First-principles data

AuIn2 in Fm-3m, at 300 K; r2SCAN (remark: metallic, and in good metals electrons carry most of the heat; the lattice part leaves out scattering by electrons, so may be too high); Wiedemann–Franz estimate of κe at T = 300 K 94 W/m·K; phononic part of the thermal conductivity 2.7 W/m·K; lattice thermal conductivity κl in the absence of isotopic disorder 2.7 W/m·K; κL at 100 nm grain size 1.9 W/m·K; thermal diffusivity due to phonons 1.6 mm²/s; isochoric volumetric heat capacity 1.72 MJ/(m³ K); anharmonic phonon line width in % of frequency (heat-capacity-weighted average) 3.0
A15 Mo3Pt in Pm-3n, at 300 K; r2SCAN (remark: metallic, and in good metals electrons carry most of the heat; the lattice part leaves out scattering by electrons, so may be too high); electronic contribution to the thermal conductivity (WF law, PBEsol with SOC, 300 K) 11 W/m·K; phononic part of the thermal conductivity 11 W/m·K; lattice thermal conductivity κl in the absence of isotopic disorder 11 W/m·K; κL at 100 nm grain size 7.3 W/m·K; thermal diffusivity due to phonons 4.1 mm²/s; isochoric volumetric heat capacity 2.54 MJ/(m³ K); anharmonic phonon line width in % of frequency (heat-capacity-weighted average) 0.79
hcp Ni in P63/mmc, #194, 300 K; r2SCAN (remark: metallic, and in good metals electrons carry most of the heat; the lattice part leaves out scattering by electrons, so may be too high); PBEsol Wiedemann-Franz electronic thermal conductivity κel at 300 K 310 W/m·K; phononic part of the thermal conductivity 20 W/m·K; lattice thermal conductivity κl in the absence of isotopic disorder 23 W/m·K; κL at 100 nm grain size 17 W/m·K; thermal diffusivity due to phonons 5.6 mm²/s; isochoric volumetric heat capacity 3.63 MJ/(m³ K); anharmonic phonon line width in % of frequency (heat-capacity-weighted average) 0.98; vs lab value: Ni (Fm-3m): thermal conductivity 90 W/(m K) (293 K)
Hf5Te4 in I4/m, at 300 K; r2SCAN (remark: metallic, and in good metals electrons carry most of the heat; the lattice part leaves out scattering by electrons, so may be too high); PBEsol Wiedemann-Franz electronic thermal conductivity κel at 300 K 12 W/m·K; lattice thermal conductivity along the a axis 3.0 W/m·K; b-axis lattice thermal conductivity 3.0 W/m·K; lattice thermal conductivity along the c axis 4.7 W/m·K
Hf3Si2 in P4/mbm, at 300 K; r2SCAN (remark: metallic, and in good metals electrons carry most of the heat; the lattice part leaves out scattering by electrons, so may be too high); Wiedemann–Franz estimate of κe at T = 300 K 21 W/m·K; lattice thermal conductivity along the a axis 34 W/m·K; b-axis lattice thermal conductivity 34 W/m·K; lattice thermal conductivity along the c axis 36 W/m·K
Zr2Al4C5 in R-3m, #166, 300 K; r2SCAN (remark: metallic, and in good metals electrons carry most of the heat; the lattice part leaves out scattering by electrons, so may be too high); Wiedemann–Franz estimate of κe at T = 300 K 13 W/m·K; phononic part of the thermal conductivity 23 W/m·K; lattice thermal conductivity κl in the absence of isotopic disorder 24 W/m·K; κL at 100 nm grain size 15 W/m·K; thermal diffusivity due to phonons 9.4 mm²/s; isochoric volumetric heat capacity 2.40 MJ/(m³ K); anharmonic phonon line width in % of frequency (heat-capacity-weighted average) 0.76
Pt2Te3 in R-3m, #166, 300 K; r2SCAN+rVV10 (remark: metallic, and in good metals electrons carry most of the heat; the lattice part leaves out scattering by electrons, so may be too high); Wiedemann–Franz estimate of the electron thermal conductivity in r2SCAN at 300 K 27 W/m·K; phononic part of the thermal conductivity 10 W/m·K; lattice thermal conductivity κl in the absence of isotopic disorder 11 W/m·K; κL at 100 nm grain size 6.6 W/m·K; thermal diffusivity due to phonons 6.2 mm²/s; isochoric volumetric heat capacity 1.67 MJ/(m³ K); anharmonic phonon line width in % of frequency (heat-capacity-weighted average) 0.44
L10 FePt, 300 K; r2SCAN (remark: metallic, and in good metals electrons carry most of the heat; the lattice part leaves out scattering by electrons, so may be too high); PBEsol Wiedemann-Franz electronic thermal conductivity κel at 300 K 190 W/m·K; lattice thermal conductivity along the a axis 9.8 W/m·K; b-axis lattice thermal conductivity 9.8 W/m·K; lattice thermal conductivity along the c axis 6.2 W/m·K
MAX-phase Zr2InN, 300 K; r2SCAN (remark: metallic, and in good metals electrons carry most of the heat; the lattice part leaves out scattering by electrons, so may be too high); Wiedemann–Franz estimate of κe at T = 300 K 23 W/m·K; phononic part of the thermal conductivity 12 W/m·K; lattice thermal conductivity κl in the absence of isotopic disorder 14 W/m·K; κL at 100 nm grain size 8.2 W/m·K; thermal diffusivity due to phonons 5.9 mm²/s; isochoric volumetric heat capacity 2.08 MJ/(m³ K); anharmonic phonon line width in % of frequency (heat-capacity-weighted average) 0.65
Ni3C in R-3c, at 300 K; r2SCAN (remark: metallic, and in good metals electrons carry most of the heat; the lattice part leaves out scattering by electrons, so may be too high); Wiedemann–Franz estimate of κe at T = 300 K 26 W/m·K; phononic part of the thermal conductivity 6.6 W/m·K; lattice thermal conductivity κl in the absence of isotopic disorder 6.8 W/m·K; κL at 100 nm grain size 5.5 W/m·K; thermal diffusivity due to phonons 1.9 mm²/s; isochoric volumetric heat capacity 3.53 MJ/(m³ K); anharmonic phonon line width in % of frequency (heat-capacity-weighted average) 1.2
Nb2AlC MAX phase in P63/mmc, #194, 300 K; r2SCAN (remark: metallic, and in good metals electrons carry most of the heat; the lattice part leaves out scattering by electrons, so may be too high); Wiedemann–Franz estimate of κe at T = 300 K 45 W/m·K; phononic part of the thermal conductivity 42 W/m·K; lattice thermal conductivity κl in the absence of isotopic disorder 42 W/m·K; κL at 100 nm grain size 24 W/m·K; thermal diffusivity due to phonons 18 mm²/s; isochoric volumetric heat capacity 2.30 MJ/(m³ K); anharmonic phonon line width in % of frequency (heat-capacity-weighted average) 0.26; vs lab value: thermal conductivity 29 W/(m K) (298 K)
WGe2 in Pnma, #62, 300 K; r2SCAN (remark: metallic, and in good metals electrons carry most of the heat; the lattice part leaves out scattering by electrons, so may be too high); Wiedemann–Franz estimate of κe at T = 300 K 20 W/m·K; lattice thermal conductivity along the a axis within a single 100 nm grain 8.4 W/m·K; intragranular κ_lat along the b axis (grain size 100 nm) 13 W/m·K; lattice thermal conductivity along the c axis within a single 100 nm grain 10 W/m·K